Simulation summary

4H-SiC [P63mc], mercury-on-silicon substitution, 4H polytype, charge -1, spin 1/2, on the hexagonal site of Si, about C1 symmetry, nucleus: Hg with 4 C at 2.15 to 2.22 Å, part of the defect, 2.22 Å from the atom with the most spin by DFT-HSE06 (remark: the isotropic part lacks core polarization) -> smallest-magnitude principal value of the ¹⁹⁹Hg hyperfine tensor -525 MHz, Hg-199 hyperfine principal value with the intermediate modulus -1041 MHz, ¹⁹⁹Hg hyperfine tensor eigenvalue of largest absolute value -1088 MHz